Simulation summary

With LC-ωPBE-D3(BJ)/SMD//B3LYP-D4 with no outer waters, we obtain for the aqueous equilibrium [Cu(C2O4)(H2O)4] + C2O4²⁻ ⇌ [Cu(C2O4)2(H2O)]²⁻ + 3 H2O (ligand, in any protonation state: oxalate) (remark: the same calculation in ωB97M-V/SMD missed its lab check; the method's mean absolute error on like measurements is 8.8 log units) a log10 K_assoc at T = 25 °C of 15.8.